* ordered RbAl0.25Ga0.75Si0.5Ge0.5 (Imm2): PBEsol (remark: doubtful: differences from other cells or methods may come from unequal k-meshes, smearings or other settings) highest zone-centre vibration of the computed cell 427.6 cm⁻¹
* BeGePAs (I212121): HSE06 highest zone-centre vibration of the computed cell 583.6 cm⁻¹